Task: estimate the DFT-r2SCAN result for YSc2MgAu4 intermetallic (R-3m).
Answer: C_abs/V of a small sphere in water (400–700 nm) 27 μm²/μm³ and C_abs/V of a small sphere in water (700–1350 nm) 5.2 μm²/μm³